According to DD-RSH-CAM, a sulfur-for-oxygen substitution (SO) in cuprite Cu2O has a shortest S–Cu separation, defect charge 0 of 2.11 Å and a displacement of S from the lattice site in charge state 0 of 0.02 Å.